First-principles data

MnFeS3 (P21/m) by PBEsol+DMFT -> maximum PM-phase persistent d-shell moment 2.362 μ_B, max. d-shell μ_inst 2.819 μ_B
NaCl-type gallium(II) telluride, tellurium-site sulfur, 1 in 27 by r2SCAN -> lattice parameter along the a axis 5.860 Å, average bond length at the dopant site (6 nearest neighbors) 2.854 Å, relative change in volume per atom -0.416 %
K₂FrAs (No. 225), arsenic-site silicon, 1 in 8 by MS1 -> theoretical widest band gap in the vicinity of the Fermi level 0.595 eV, theoretical energy gap between occupied and unoccupied states 0.000 eV
In₂ZnGeO₆ (No. 146), neutral interstitial copper, 40-atom cell by r2SCAN+D3(BJ)+SOC -> theoretical widest band gap in the vicinity of the Fermi level 0.806 eV, theoretical energy gap between occupied and unoccupied states 0.000 eV
perovskite SrHfS3 (Pnma), Sc substituting for Sr, 1 in 8 by HSE06 (remark: doubtful: it includes the strain energy of another functional's geometry) -> ΔE_sub 1.54 eV
Ga2AlAsTe3 (Cm) by r2SCAN -> electron band mass 0.13 mₑ
Al₅CoFe₄ (No. 123), cobalt-site gold, 1 in 4 by PBEsol -> ΔE_sub 0.63 eV
CuAl3 (I4/mmm), Cd substituting for Al (site 1 of 2), 1 in 24 by HSE06 -> ΔE_sub 0.46 eV
PbInPt₂Ba₂Ge₄ (No. 99) by PBEsol -> near-Fermi-level density of states (DOS, window half-width ≈ 0.4 eV) 0.355 states/eV per atom
Mo₈W₂Ta (No. 12) by EV93 -> near-Fermi-level density of states (DOS, window half-width ≈ 0.4 eV) 0.540 states/eV per atom
NiF₃ (nickel(III) fluoride) (No. 148) by MACE-MPA-0+D3(BJ) (machine-learned potential) -> volume 11.8 Å3/atom
CsTmS2 (R-3m) by PBEsol -> volume 27.6 Å3/atom
ε-InSe (P-6m2), sheet, 2 layers by r2SCAN+D3(BJ) -> cleavage energy E_cl 0.25 J/m2
AlPt₂Ba₂(101̄1) (No. 166), 15.0 Å film by HSE06 (remark: doubtful: it includes the strain energy of another functional's geometry) -> surface energy 0.74 J/m2
RbNbI6 (R-3) by r2SCAN -> E_form -1.02 eV/atom
Pt₇Mg₃ (No. 12) by SevenNet-0 (machine-learned potential) -> volume 15.7 Å3/atom
PdTa(1 1 0) (No. 129), 4.6 Å film by MGGAC -> work function 4.36 eV
Ca5VO6 (C2/m), neutral Ca vacancy (site 2 of 3), 36-atom cell by PBEsol (remark: not the ground state) -> net μ_spin per cell 7 μ_B, maximum spin magnetic moment on a single atom 2.210 μ_B
Fe₂MnB (No. 82) by PET-OMat-S (machine-learned potential) -> bulk modulus B_0 175 GPa
ZrI₂ (zirconium(II) iodide), iodine-site chlorine (site 1 of 2) in a sheet, 1 in 24 by HSE06 -> ionisation energy 4.49 eV
Mn2Ni4Zn3 (C2/m), (100) surface, 11.2 Å film by r2SCAN -> net magnetic moment μ 1.00 μ_B/atom
Al₄PAsSb₂(0 1 0) (No. 8), 6.2 Å film by r2SCAN -> electron affinity 4.97 eV
Ir3SeSTe4 (Cm) by r2SCAN -> near-Fermi-level density of states (DOS, window half-width ≈ 0.4 eV) 0.193 states/eV per atom, ΔE_mix vs. C2/m Ir₃Se₂Te₄ and C2/m Ir₃S₂Te₄ 0.803 meV per atom
Y4RuIr (C2/c), neutral Y vacancy (12-fold site), 24-atom cell by LDA -> near-Fermi-level density of states (DOS, window half-width ≈ 0.4 eV) 0.762 states/eV per atom
GaCdAsS(112̄0) (No. 160), 4.0 Å film by r2SCAN -> ionisation energy 5.95 eV
GaCuU (No. 194) by MACE-MPA-0 (machine-learned potential) -> E_form -0.12 eV/atom
1T-zirconium(IV) telluride, zirconium-site palladium, 1 in 9 by rVV10 -> near-Fermi-level density of states (DOS, window half-width ≈ 0.4 eV) 0.394 states/eV per atom
Rh₂W (No. 62) by r2SCAN -> volume 14.3 Å3/atom
In5GaP4As2 (P-4m2), Ge substituting for P (next to 4 In), 1 in 8 by MACE-MPA-0 (machine-learned potential) -> ΔE_sub 0.87 eV
AuAg7 (Fm-3m), neutral O interstitial, 32-atom cell, Au-rich by MACE-MPA-0 (machine-learned potential) -> defect formation energy 0.40 eV
Li8Te3S (Pm-3m) by PET-OMat-S (machine-learned potential) -> polycrystalline shear modulus in the Voigt-Reuss-Hill approximation 18.80 GPa, Young's modulus (Voigt–Reuss–Hill average) 46.64 GPa, maximum zone-centre vibrational frequency of the computational cell 411.1 cm^-1, ΔE_mix vs. Fm3̄m Li₂S and Fm3̄m Li₂Te 27.18 meV per atom, Poisson's ratio from the Hill-averaged bulk and shear moduli 0.241, longitudinal wave speed c_L in a polycrystal 4.213 km/s
Pt₄Fe(1 1 0) (No. 87), 13.0 Å film by PBEsol+DMFT -> maximum PM-phase persistent d-shell moment 2.895 μ_B, max. d-shell μ_inst 3.039 μ_B